| crystal | space group | case | functional | remark | result | experiment |
|---|---|---|---|---|---|---|
| 10H-zinc sulphide | - | - | GLLB-SC | - | calculated band gap 3.67 eV | ZnS (phase not stated): band gap = 3.54 eV (298 K) |
| 2H-tin(IV) sulfide | - | (0001) biaxial strain, ε = +0.8% | PBE+D3(BJ) | - | lattice parameter a 3.699 angstrom; c-axis lattice parameter 5.762 angstrom; ρ 4.447 g/cm^3; mean nearest-neighbour distance 2.591 angstrom; shortest Sn–X distance (X in the first shell) 2.591 angstrom; maximum distance from Sn to its first-shell neighbors 2.591 angstrom | unstrained SnS2 (2H, P-3m1): a = 3.647, c = 5.899 Å; unstrained SnS2 (hexagonal, P-3m1): density = 4.5 g/cm³ |
| NaLaSn2O6 | Fm-3m | - | r2SCAN0 | - | calculated band gap 4.76 eV | - |
| InB₂N₃ | Cm, #8 | - | PET-OMAD-S (machine-learned potential) | - | cell volume per atom 10.6 Å³ per atom | - |
| ordered Hf₀.₄Zr₀.₆O₂ | C2/m, #12 | sheared by +3% between the [001] and [010] axes | PBEsol | doubtful | directionally averaged hole effective mass (harmonic mean) 0.705 m0 | - |
| Cu₂SiO₄ | I4₁/amd, #141 | -0.75% uniaxial deformation along [001] | MACE-MPA-0 (machine-learned potential) | doubtful: it relaxed to a cell whose proportions differ from the given one's by over 8% | strain-induced change in total energy 0.061 meV/atom; stress along the uniaxial loading direction (positive for tension) -0.226 GPa | - |
| yttrium scandium gallium nitride (YScGa₂N₄) | R-3m, #166 | - | PBEsol | without LO-TO splitting | highest phonon wavenumber at q = 0 (without LO–TO splitting) 627 cm-1 | - |
| NaBi intermetallic | P4/mmm, #123 | at 1 GPa | PBEsol | - | electronic DOS in a window of about ±0.2 eV centered on the Fermi energy 0.348 states/eV per atom; Fermi velocity averaged over the Fermi surface 10.92 10⁵ m/s | - |
| gold lead tin oxide (Au₂PbSnO₄) | P-3m1, #164 | at 5 GPa | PW91 | - | electronic DOS in a window of about ±0.2 eV centered on the Fermi energy 0.349 states/eV per atom | - |
| bismuth ruthenium aluminum oxide (Bi₂RuAlO₆) | P4/mmm, #123 | - | r2SCAN | doubtful: it includes the strain energy of another functional's geometry | enthalpy of formation -1.53 eV/atom | - |
| ThSbTe | P4/nmm, #129 | - | PBEsol | - | K0 78 GPa | - |
| Zn₂As₃I | C2/c, #15 | -1.5% uniaxial deformation along [010] | PBE | - | cell volume per atom 24.1 Å³ per atom | - |
| Mo₃Pt intermetallic | Pm-3m, #221 | - | PBEsol | - | ρ 13.30 g/cm^3; mean nearest-neighbour distance 2.773 angstrom; lattice parameter a 3.921 angstrom; average distance from the Pt site to its 12 nearest neighbors 2.773 angstrom | - |
| copper molybdenum nitride (CuMoN₂) | P6₃/mmc, #194 | - | WC | - | magnetic moment per atom 0.00 μB/atom | - |
| Be3Cd2Zn2Te7 | R3m | - | MACE-MPA-0+D3(BJ) (machine-learned potential) | - | cell volume per atom 27.3 Å³ per atom | - |
| Ti₂SiGeO₈ | Imm2, #44 | - | SevenNet-0+D3(BJ) (machine-learned potential) | - | frequency of the lowest Γ-point optical mode (negative values denote imaginary frequencies) 119.7 cm-1 | - |